DFT results

- 24R-carborundum, uniaxial [1-100] strain of -1.2%: PBE ⟨ε_⊥⟩ 0.177 %
- SnGe4STe4 [R3m], +0.5% uniaxial strain along [11-20]: rev-vdW-DF2 ⟨ε_⊥⟩ -0.154 %
- ZrSiC2 [P3m1], +1% uniaxial strain along [1-100]: PBE ⟨ε_⊥⟩ -0.235 %
- sodium lithium fluoride Na4LiF5 [R-3m, #166], uniaxial [0001] strain of -0.5%: PBEsol ⟨ε_⊥⟩ 0.134 %
- wurtzite CdSe [P63mc], +1.5% uniaxial strain along [11-20]: LDA ⟨ε_⊥⟩ -0.559 %
- SrPbGe2O6 [P4/mmm, #123], uniaxial [001] strain of +1.5%: PBEsol ⟨ε_⊥⟩ -0.415 %
- TaNb2Ru9 [P4/mmm], -2.4% uniaxial strain along [110]: PBE ⟨ε_⊥⟩ 0.688 %
- 2H-tin(IV) sulfide [P-3m1, #164], uniaxial [1-100] strain of -3.6%: PBE+D3(BJ) ⟨ε_⊥⟩ 1.030 %
- Li5AgCl6 [P-3m1], -4.5% uniaxial strain along [1-100]: PBEsol ⟨ε_⊥⟩ 1.279 %
- SnSiGe2 [R3m, #160], uniaxial [0001] strain of +2.4%: PBEsol ⟨ε_⊥⟩ -0.455 %
- h-barium titanium oxide, uniaxial [0001] strain of -2%: PBE ⟨ε_⊥⟩ 0.463 %
- delta-AuSn [P63/mmc], -2% uniaxial strain along [1-100]: PBE ⟨ε_⊥⟩ 0.871 %
- Ge3Si3N8 [R-3m, #166], uniaxial [0001] strain of -1.2%: PBEsol ⟨ε_⊥⟩ 0.153 %
- copper aluminum telluride [I-42d, #122], uniaxial [110] strain of -1.2%: PBE ⟨ε_⊥⟩ 0.339 %
- α-quartz silicon dioxide, uniaxial [1-100] strain of +2%: PBE ⟨ε_⊥⟩ -0.178 %
- BaSrHfZrO6 [R-3m, #166], uniaxial [1-100] strain of +2%: PBEsol ⟨ε_⊥⟩ -0.516 %
- Nb-Ru compound NbRu [P4/mmm, #123], uniaxial [110] strain of +1%: PBEsol ⟨ε_⊥⟩ -0.385 %
- TiSi2TaC4 [P3m1, #156], uniaxial [0001] strain of -1.5%: PBE ⟨ε_⊥⟩ 0.389 %
- Nb3VC3Si [P3m1], -3% uniaxial strain along [1-100]: r2SCAN ⟨ε_⊥⟩ 0.996 %
- magnesite (MgCO3) [R-3c], +3.6% uniaxial strain along [11-20]: PBE ⟨ε_⊥⟩ -0.883 %
- Zr2CN [P4/mmm], +1.5% uniaxial strain along [001]: PBEsol ⟨ε_⊥⟩ -0.246 %
- magnesium zinc oxide Mg2ZnO3 [P-3m1, #164], uniaxial [0001] strain of +3%: PBE ⟨ε_⊥⟩ -0.539 %
- Si2GeSn [R3m], +1.6% uniaxial strain along [1-100]: r2SCAN ⟨ε_⊥⟩ -0.307 %
- Fe2S3 [R-3c], -3% uniaxial strain along [0001]: PBEsol ⟨ε_⊥⟩ 0.771 %
- Mn2Fe5 [R-3m], +4.5% uniaxial strain along [0001]: PBE (remark: doubtful) ⟨ε_⊥⟩ -0.733 %
- GeGa4Te7 [P-3m1], -1% uniaxial strain along [1-100]: rev-vdW-DF2 ⟨ε_⊥⟩ 0.502 %
- Fe3P [I-4], +1% uniaxial strain along [001]: PBEsol ⟨ε_⊥⟩ -0.328 %
- bismuth telluride chloride [P6_3mc, #186], uniaxial [0001] strain of +0.75%: r2SCAN+D3(BJ) ⟨ε_⊥⟩ -0.122 %
- sodium tantalum niobium oxide Na2TaNbO6 [R3, #146], uniaxial [0001] strain of +0.5%: PBE ⟨ε_⊥⟩ -0.117 %
- Al4PAs2Sb [R3m, #160], uniaxial [0001] strain of +1%: PBEsol ⟨ε_⊥⟩ -0.214 %
- Li2Sb2O3Te3 [R3, #146], uniaxial [0001] strain of -1%: PBEsol ⟨ε_⊥⟩ 0.234 %
- YBaCuFeO5 [P4mm], +1.5% uniaxial strain along [001]: LDA ⟨ε_⊥⟩ -0.214 %